HSE06 ΔSCF on r2SCAN+rVV10 geometries run on amorphous SiO₂ after drying, with 1.4 free OH/nm² and exposed, strained Si centers, C atom (in C9H17N2Zr; bonded to H, 2 C and Zr; one of 5 alike) of reacted ZrCp(NMe2)3 (split into C9H17N2Zr (on O) and C2H6N (on Si)), adsorbate coverage of 0.69 per nm² (remark: not checked against measurements; one small patch, and a learned potential made the glass; the surface is metastable, as it has a lower form; other products may be lower) finished: core-level C 1s binding-energy shift (relative to C bonded to H, 2 C and Zr in gaseous ZrCp(NMe2)3) = 0.01 eV